{"formula": "GeMo2C2Sn", "sg": "I-4m2", "xc": "hybrid DFT (HSE06)", "formation energy per atom [eV atom⁻¹]": 0.96}